Computed values

- La₅O₄Se₂F₂ (space group R-3m, No. 166): r2SCAN total magnetic moment per atom 0.0 μ_B/atom
- ordered Li₄Ba₁.₅Sr₁.₅Si₂N₆ (space group P2, No. 3): r2SCAN+rVV10 total magnetic moment per atom 0.0 μ_B/atom
- Ni₃GaSb (space group Pnma, No. 62): HSE06 total magnetic moment per atom 0.2 μ_B/atom
- LuV₃₁C₃₁H (space group Cm, No. 8): r2SCAN total magnetic moment per atom 0.0 μ_B/atom
- Ba₄W₃O₁₂ (space group R-3m, No. 166): r2SCAN+rVV10 total magnetic moment per atom 0.0 μ_B/atom
- KBa3BiZn2Ge3O14 (space group P21): r2SCAN total magnetic moment per atom 0.0 μ_B/atom
- PbCd₁₅Ge₁₆N₃₂ (space group P1, No. 1): r2SCANh total magnetic moment per atom 0.0 μ_B/atom
- Sr₂MnTiO₆ (space group P4/mmm, No. 123): r2SCAN total magnetic moment per atom 0.0 μ_B/atom
- cadmium hydroxide fluoride (space group P2₁2₁2₁, No. 19): HSE06+D3 total magnetic moment per atom 0.0 μ_B/atom
- Co₄GaGe₃ (space group R3, No. 146): r2SCAN total magnetic moment per atom 0.4 μ_B/atom
- Ga(OH)₂Cl (space group P2₁/c, No. 14): r2SCAN total magnetic moment per atom 0.0 μ_B/atom
- Ba₁₆Cu₇ThHfTe₇O₄₈ (space group P4/mmm, No. 123): r2SCAN+U (remark: the magnetic order is undecided) total magnetic moment per atom 0.0 μ_B/atom
- potassium tin trichloride (space group P2₁2₁2₁, No. 19): r2SCAN+rVV10 total magnetic moment per atom 0.0 μ_B/atom
- TlIn₁₁Th₂(BO₃)₁₄ (space group R-3, No. 148): r2SCAN total magnetic moment per atom 0.0 μ_B/atom
- TlBiMoO₅ (space group P-1, No. 2): r2SCAN total magnetic moment per atom 0.0 μ_B/atom
- SrGaThTaN₃ (space group Cmcm, No. 63): r2SCAN total magnetic moment per atom 0.0 μ_B/atom
- MoB₂O₆ (space group Pbcm, No. 57): r2SCAN+U+rVV10 total magnetic moment per atom 0.0 μ_B/atom
- ordered inverse spinel magnesium gallium oxide (space group P4₁22, No. 91): HSE06 total magnetic moment per atom 0.0 μ_B/atom
- NaAgAu2Ti2O6 (space group C2/m): r2SCAN total magnetic moment per atom 0.0 μ_B/atom
- Zr7N8 (space group R-3m): r2SCAN total magnetic moment per atom 0.0 μ_B/atom
- Ni₃PtO₈ (space group P4₃32, No. 212): r2SCAN+U total magnetic moment per atom 0.0 μ_B/atom
- LiThO₂ (space group R-3m, No. 166): r2SCAN (remark: the magnetic order is undecided) total magnetic moment per atom 0.0 μ_B/atom
- ordered In₀.₂Al₀.₈Sb (space group Imm2, No. 44): r2SCAN+rVV10 total magnetic moment per atom 0.0 μ_B/atom
- Co₃Zn₄ (space group I4/mmm, No. 139): r2SCAN total magnetic moment per atom 0.7 μ_B/atom
- KBaHgSeSF (space group Pmmn, No. 59): r2SCAN+rVV10 total magnetic moment per atom 0.0 μ_B/atom
- Zn2Ga2O5 (space group P63/mmc): r2SCAN total magnetic moment per atom 0.0 μ_B/atom
- Li5Ba6Cu5MgGe4Si2S24 (space group P1): r2SCAN total magnetic moment per atom 0.0 μ_B/atom
- double perovskite La₂NiOsO₆: r2SCAN total magnetic moment per atom 0.0 μ_B/atom
- Sr4GdSn11O16 (space group P1): r2SCAN total magnetic moment per atom 0.0 μ_B/atom
- RaTaO3 (space group Pm-3m): r2SCAN+rVV10 total magnetic moment per atom 0.0 μ_B/atom
- Ba₂LaBiO₆ (space group P2₁/c, No. 14): r2SCAN total magnetic moment per atom 0.0 μ_B/atom
- Ca2NiSi3 (space group Pmmn): r2SCAN total magnetic moment per atom 0.0 μ_B/atom